Compound	System	Method	Remark	Result
bare (110) face of NiAl	C atom (in a molecule with no bond to the surface; bonded to H, 2 C and Pt; one of 4 alike) of intact adsorbed Pt(MeCp)Me3, θ = 1.08 nm⁻²	PBEsol ΔSCF on r²SCAN+rVV10 geometries	its lab check passed, but had no case like this	C 1s BE (vs. E$_{F}$, one-point calibration to experiment) 284.63 eV
TiO$_{2}$(001) (anatase, hydroxylated, terminal OH at 4.7 nm⁻²)	C atom (bonded to 2 H, C and S) of intact adsorbed HexSH, θ = 0.78 nm⁻²	HSE06 ΔSCF on r²SCAN+rVV10 geometries	its lab check passed, but had no case like this; the real surface's full reconstruction is left out	binding energy E$_{b}$ of the carbon 1s level with respect to the vacuum level of the surface without adsorbates (calibrated to one measured line) 290.98 eV
4H-SiC slab with a bare (11-20) face	surface C atom (bonded to 3 Si, and to Si of the adsorbate; 0.1 Å above the adsorbate-free surface's top heavy atom) beside reacted SiCl4 (split into Cl3Si (on C and Si) and Cl (on Si)), θ = 0.93 nm⁻²	PBEsol ΔSCF on r²SCAN+rVV10 geometries	its lab check passed, but had no case like this; other products may be lower	binding energy E$_{b}$ of the carbon 1s level with respect to the vacuum level of the surface without adsorbates (calibrated to one measured line) 289.22 eV; C 1s binding energy shift relative to the substrate peak 1.12 eV
clean W(110)	C atom (bonded to H and 2 C, and to W of the surface; one of 2 alike) of intact adsorbed (benzene)(1,3-cyclohexadiene)ruthenium, θ = 0.88 nm⁻²	RPBE ΔSCF on r²SCAN+rVV10 geometries	its lab check passed, but had no case like this; partly dissociated, with a bond stretched by over 18%	C 1s BE (vs. E$_{F}$, one-point calibration to experiment) 283.70 eV